DFT results

Co4Al13 (C2/m) by DFT-r2SCAN => ωp 3.24 eV, root-mean-square Fermi velocity 5.07 ×10⁵ m/s, ρλ 25.3 ×10⁻¹⁶ Ω m², smallest intraband plasma frequency 2.81 eV, maximum plasma frequency 3.71 eV, ρ × λ (best axis) 19.9 ×10⁻¹⁶ Ω m²
Pd₁₃La₃B₂ (P6/mmm) by DFT-r2SCAN => ωp 3.04 eV, root-mean-square Fermi velocity 4.59 ×10⁵ m/s, ρλ 25.4 ×10⁻¹⁶ Ω m², smallest intraband plasma frequency 3.02 eV, maximum plasma frequency 3.08 eV, ρ × λ (best axis) 25.1 ×10⁻¹⁶ Ω m²
TlCuPdCl5 (C2/c) by r²SCAN+U+rVV10 => ωp 1.65 eV, root-mean-square Fermi velocity 3.66 ×10⁵ m/s, ρλ 78.0 ×10⁻¹⁶ Ω m², smallest intraband plasma frequency 0.71 eV, maximum plasma frequency 2.60 eV, ρ × λ (best axis) 38.0 ×10⁻¹⁶ Ω m²
Sc5MgNi4 (P4/mmm) by DFT-r2SCAN => ωp 5.07 eV, root-mean-square Fermi velocity 5.01 ×10⁵ m/s, ρλ 10.0 ×10⁻¹⁶ Ω m², smallest intraband plasma frequency 4.71 eV, maximum plasma frequency 5.24 eV, ρ × λ (best axis) 9.33 ×10⁻¹⁶ Ω m²
Sr3GaAlGe2 (Imm2) by DFT-r2SCAN => ωp 2.37 eV, root-mean-square Fermi velocity 4.72 ×10⁵ m/s, ρλ 43.5 ×10⁻¹⁶ Ω m², smallest intraband plasma frequency 0.83 eV, maximum plasma frequency 3.00 eV, ρ × λ (best axis) 25.4 ×10⁻¹⁶ Ω m²
HfNb3Mn4 (P4/mmm) by DFT-r2SCAN => ωp 5.27 eV, root-mean-square Fermi velocity 6.28 ×10⁵ m/s, ρλ 12.0 ×10⁻¹⁶ Ω m²
Zn₄Pd₅Sr₂ (Fmmm) by DFT-r2SCAN => ωp 4.42 eV, root-mean-square Fermi velocity 6.48 ×10⁵ m/s, ρλ 17.9 ×10⁻¹⁶ Ω m², smallest intraband plasma frequency 3.34 eV, maximum plasma frequency 6.01 eV, ρ × λ (best axis) 11.0 ×10⁻¹⁶ Ω m²
InNi₂₁B₂₀ (Pm-3m) by DFT-r2SCAN => ωp 2.48 eV, root-mean-square Fermi velocity 2.20 ×10⁵ m/s, ρλ 18.7 ×10⁻¹⁶ Ω m²